Computed values

Compound & System & Method & Remark & ΔBE(Zn 2p) relative to the Zn mean in the defect-free film [eV] \\
\hline
amorphous 2:1:2 indium-gallium-zinc oxide & Zn atom (with a share of the trapped electrons; neighbours O at 1.95, 2.01 and 2.07 Å; nearest metal Ga at 2.41 Å; 1.89 Å from the defect) at an O vacancy holding one H (charge -1; as H on metal; the missing O was bonded to 1 In, 1 Ga and 1 Zn; nearest metals Ga at 1.8 Å, Zn at 1.9 Å, Zn at 2.5 Å, In at 2.7 Å and Ga at 3.6 Å) & LAK ΔSCF on r²SCAN geometries & not checked against measurements; a learned potential made the glass; it may ionize in a larger cell; metals trap two of the electrons, and in HSE06 such forms are almost never as stable as charge +1; without the cell's charged background, about 0.2 eV higher per unit of positive charge & -0.50 \\
amorphous Ga-Zn oxide (Ga:Zn = 1:5) & Zn atom (neighbours O at 1.91, 1.98, 2.01 and 2.10 Å; nearest metal Zn at 2.71 Å; 2.88 Å from the defect) at interstitial H (charge +1; as a hydroxyl; nearest metals Zn at 2.4 Å, Zn at 2.5 Å, Zn at 2.5 Å, Zn at 2.6 Å and Zn at 2.8 Å) & HSE06 ΔSCF on r²SCAN geometries & not checked against measurements; a learned potential made the glass; includes a lasting rearrangement of the glass; without the cell's charged background, about 0.2 eV higher per unit of positive charge & 0.18 \\
amorphous InGaZnO4 (cooled at 270 K/ps) & Zn atom (with a share of the trapped electrons; neighbours O at 1.91, 1.94 and 2.07 Å; nearest metal In at 2.66 Å; 1.99 Å from the defect) at an O vacancy with one H 3.5 Å away (charge -1; as H on metal; the missing O was bonded to 1 In and 3 Zn; the metals nearest to the vacant site are In at 1.6 Å, In at 1.8 Å, Zn at 2.0 Å, Zn at 3.6 Å and In at 3.9 Å) & HSE06 ΔSCF on r²SCAN geometries & not checked against measurements; a learned potential made the glass; metals trap two of the electrons, and in HSE06 such forms are almost never as stable as charge +1; includes a lasting rearrangement of the glass; without the cell's charged background, about 0.2 eV higher per unit of positive charge & 0.56 \\
amorphous GaZnO_x (Ga/Zn = 1/2) & Zn atom (with a share of the trapped electrons; neighbours O at 2.00, 2.18 and 2.19 Å; nearest metal Ga at 2.52 Å; 1.5 Å from the defect) at an O vacancy (charge 0; the missing O was bonded to 2 Ga and 1 Zn; nearest metals Zn at 1.5 Å, Ga at 1.9 Å, Ga at 2.4 Å, Zn at 3.2 Å and Zn at 3.4 Å) & LAK ΔSCF on r²SCAN geometries & not checked against measurements; a learned potential made the glass & 0.59 \\